bond scission in adsorbed SiCl₃ yielding SiCl₂* + Cl* on the Si/Ti-terminated (131) plane of the C54 polymorph of TiSi₂ (Miller indices for a < b < c) by harmonic transition-state theory on RPBE//rev-vdW-DF2 -> log10 of the forward rate constant in s⁻¹ (200 °C) 12.0, log10 of the forward rate constant in s⁻¹ (300 °C) 12.2, log10 of the forward rate constant in s⁻¹ (400 °C) 12.3, log10 of the backward rate constant in s⁻¹ (300 °C, per site at unit coverages) 1.8
CHCO* fragmentation step giving CH* + CO* on an Ru(101̄1) slab by harmonic transition-state theory on optB88-vdW//rev-vdW-DF2 (remark: the same calculation in rev-vdW-DF2 missed its lab check on barriers) -> log10 of the forward rate constant in s⁻¹ (200 °C) 9.2, log10 of the forward rate constant in s⁻¹ (300 °C) 10.0, log10 of the forward rate constant in s⁻¹ (400 °C) 10.5, log10 of the backward rate constant in s⁻¹ (300 °C, per site at unit coverages) -1.7
reaction AlH(CH3)2* → AlH(CH3)* + CH3* on Al-terminated θ-CuAl2(001) precovered with 15.7 Al per nm², 1.46 nm² surface supercell by harmonic transition-state theory on r2SCAN+rVV10//rev-vdW-DF2 (remark: the same calculation in rev-vdW-DF2 missed its lab check on clean surfaces' barriers) -> log10 of the forward rate constant in s⁻¹ (200 °C) 8.5, log10 of the forward rate constant in s⁻¹ (300 °C) 9.1, log10 of the forward rate constant in s⁻¹ (400 °C) 9.5, log10 of the backward rate constant in s⁻¹ (300 °C, per site at unit coverages) 7.1, log10 of the reaction probability per collision from the gas (300 °C) 0.0
Rh(cyclo[C(CHCH₃)CHCHCHCH])(cod)* → Rh(cod)* + cyclo[C(CHCH₃)CHCHCHCH]* on Rh(111), cod: 1,5-cyclooctadiene by harmonic transition-state theory on r2SCAN+rVV10//rev-vdW-DF2 (remark: the same calculation in rev-vdW-DF2 missed its lab check on barriers; the slab's lower magnetic state isn't used) -> log10 of the forward rate constant in s⁻¹ (200 °C) 12.9, log10 of the forward rate constant in s⁻¹ (300 °C) 13.0, log10 of the forward rate constant in s⁻¹ (400 °C) 13.0, log10 of the backward rate constant in s⁻¹ (300 °C, per site at unit coverages) 5.5
surface reaction NH₂* → NH* + H* on the Si-terminated PtSi(011) surface (axes b < a < c) by harmonic transition-state theory on r2SCAN+rVV10//rev-vdW-DF2 (remark: the same calculation in rev-vdW-DF2 missed its lab check on barriers) -> log10 of the forward rate constant in s⁻¹ (200 °C) -6.9, log10 of the forward rate constant in s⁻¹ (300 °C) -3.5, log10 of the forward rate constant in s⁻¹ (400 °C) -1.1
AlCl₃I* → AlCl₃* + I* on the Al-terminated Al₃Ta(110) surface by harmonic transition-state theory on rev-vdW-DF2 (remark: this method missed its lab check on barriers) -> log10 of the forward rate constant in s⁻¹ (200 °C) 6.8, log10 of the forward rate constant in s⁻¹ (300 °C) 7.8, log10 of the forward rate constant in s⁻¹ (400 °C) 8.4, log10 of the backward rate constant in s⁻¹ (300 °C, per site at unit coverages) -0.8
decomposition of surface-bound CH₃CH(CH₃)NCH to surface-bound CH₃CH(CH₃)NC and hydrogen adatom on Ni(111) by harmonic transition-state theory on optB88-vdW//rev-vdW-DF2 (remark: the same calculation in rev-vdW-DF2 missed its lab check on barriers) -> log10 of the forward rate constant in s⁻¹ (200 °C) 6.6, log10 of the forward rate constant in s⁻¹ (300 °C) 7.8, log10 of the forward rate constant in s⁻¹ (400 °C) 8.7, log10 of the backward rate constant in s⁻¹ (300 °C, per site at unit coverages) 4.2
SiF(ads) + H(ads) → HF(ads) + Si(ads) on Si-terminated Mo₃Si(110) by harmonic transition-state theory on RPBE//rev-vdW-DF2 -> log10 of the forward rate constant in s⁻¹ (200 °C, per site at unit coverages) -4.4, log10 of the forward rate constant in s⁻¹ (300 °C, per site at unit coverages) -1.2, log10 of the forward rate constant in s⁻¹ (400 °C, per site at unit coverages) 1.0, log10 of the backward rate constant in s⁻¹ (300 °C, per site at unit coverages) 5.4
decomposition of surface-bound SiBr₃CH₃ to surface-bound SiBr₂CH₃ and bromine adatom on W(110) by harmonic transition-state theory on rev-vdW-DF2 (remark: this method missed its lab check on barriers) -> log10 of the forward rate constant in s⁻¹ (200 °C) 12.3, log10 of the forward rate constant in s⁻¹ (300 °C) 12.4, log10 of the forward rate constant in s⁻¹ (400 °C) 12.5, log10 of the backward rate constant in s⁻¹ (300 °C, per site at unit coverages) -10.6, log10 of the reaction probability per collision from the gas (300 °C) 0.0
CNH(ads) → NH(ads) + C(ads) on Mo(321) by harmonic transition-state theory on r2SCAN+rVV10//rev-vdW-DF2 (remark: the same calculation in rev-vdW-DF2 missed its lab check on barriers) -> log10 of the forward rate constant in s⁻¹ (200 °C) 4.9, log10 of the forward rate constant in s⁻¹ (300 °C) 6.3, log10 of the forward rate constant in s⁻¹ (400 °C) 7.3, log10 of the backward rate constant in s⁻¹ (300 °C, per site at unit coverages) -1.6
the reaction Al(CH3)2Cl2* + Rh(CO)2* → Rh(CH3)(CO)2* + Al(CH3)Cl2* on Al/Rh-terminated RhAl(110) by harmonic transition-state theory on optB88-vdW//rev-vdW-DF2 (remark: the same calculation in rev-vdW-DF2 missed its lab check on barriers; the saddle is only one stage's, and another may be higher; DFT didn't follow the whole path; the saddle is mainly another motion than the bond's breaking) -> log10 of the forward rate constant in s⁻¹ (200 °C, per site at unit coverages) 2.3, log10 of the forward rate constant in s⁻¹ (300 °C, per site at unit coverages) 3.8, log10 of the forward rate constant in s⁻¹ (400 °C, per site at unit coverages) 4.8, log10 of the backward rate constant in s⁻¹ (300 °C, per site at unit coverages) 3.7
the reaction C2H2* → 2 CH* on Pt(111) by harmonic transition-state theory on optB88-vdW//rev-vdW-DF2 (remark: the same calculation in rev-vdW-DF2 missed its lab check on barriers; no saddle, as the path falls straight to the products) -> log10 of the forward rate constant in s⁻¹ (200 °C) 3.0, log10 of the forward rate constant in s⁻¹ (300 °C) 4.7, log10 of the forward rate constant in s⁻¹ (400 °C) 5.9, log10 of the backward rate constant in s⁻¹ (300 °C, per site at unit coverages) -0.9, log10 of the reaction probability per collision from the gas (300 °C) 0.0
decomposition of surface-bound CHNH₂ to surface-bound CNH₂ and hydrogen adatom on Ir(111) by harmonic transition-state theory on rev-vdW-DF2 (remark: this method missed its lab check on barriers) -> log10 of the forward rate constant in s⁻¹ (200 °C) 5.7, log10 of the forward rate constant in s⁻¹ (300 °C) 7.2, log10 of the forward rate constant in s⁻¹ (400 °C) 8.3, log10 of the backward rate constant in s⁻¹ (300 °C, per site at unit coverages) 2.2
the reaction AlCl* + H* → Al* + HCl* on Al-terminated γ-TiAl(110) by harmonic transition-state theory on rev-vdW-DF2 (remark: this method missed its lab check on barriers) -> log10 of the forward rate constant in s⁻¹ (200 °C, per site at unit coverages) -14.0, log10 of the forward rate constant in s⁻¹ (300 °C, per site at unit coverages) -9.2, log10 of the forward rate constant in s⁻¹ (400 °C, per site at unit coverages) -5.8, log10 of the backward rate constant in s⁻¹ (300 °C, per site at unit coverages) 11.2
ring opening of adsorbed cyclo[CCHCHCHCH] to CHCHCHCCH* on Cu(111) by harmonic transition-state theory on RPBE//rev-vdW-DF2 -> log10 of the forward rate constant in s⁻¹ (200 °C) -6.6, log10 of the forward rate constant in s⁻¹ (300 °C) -3.2, log10 of the forward rate constant in s⁻¹ (400 °C) -0.7, log10 of the backward rate constant in s⁻¹ (300 °C) 2.5
reaction EtCpH* → (EtCp)* + H* on Al/Ni-terminated NiAl(110), EtCpH: 1-ethylcyclopentadiene by harmonic transition-state theory on optB88-vdW//rev-vdW-DF2 (remark: the same calculation in rev-vdW-DF2 missed its lab check on barriers) -> log10 of the forward rate constant in s⁻¹ (200 °C) 9.7, log10 of the forward rate constant in s⁻¹ (300 °C) 10.4, log10 of the forward rate constant in s⁻¹ (400 °C) 10.9, log10 of the backward rate constant in s⁻¹ (300 °C, per site at unit coverages) 9.0, log10 of the reaction probability per collision from the gas (300 °C) -1.0